First-principles data

## bare Ru(0001) versus methylated amorphous SiO2 (a model of SiOCH), with 2.8 Si-CH3 and 1.4 OH per nm², initial uptake of tricarbonyl(trimethylenemethane)ruthenium after the inhibitor butylamine (100 Pa; a full layer wherever it stays), precursor at 10 Pa
transition-state theory on rev-vdW-DF2//r2SCAN+rVV10 (no better than guessing on published processes) results
remark: this method missed its lab check on sticking probabilities; first steps on ideal surfaces, not a film's selectivity; one patch of a glass that a learned potential made; the slab may have a lower form; this approach missed its lab check on selectivity; uptake on Ru(0001) is rough; uptake on SiOCH may be too low
orders of magnitude by which uptake on Ru(0001) is faster than on SiOCH at 150 °C: 6.7